Simulation summary

Al (#225), copper as a solute on the (111) face, unreconstructed vicinal (332) surface, close-packed B-type steps (triangular microfacet), terrace width 13.1 Å, Cu adatom in an fcc hollow site on the terrace, one per 8.5 Å of step length | PBEsol | height relative to the unrelaxed terrace: 1.65 Å | shortest Cu-Al interatomic distance: 2.38 Å